Computed values

AuCa2Cu (space group Fm-3m) by r2SCAN (remark: without LO-TO splitting) => highest zone-center phonon 211 cm⁻¹
NaScTe2 (space group P-42_1m), on the lattice of ScAgTe2 by AM05 (remark: without LO-TO splitting) => highest zone-center phonon 279 cm⁻¹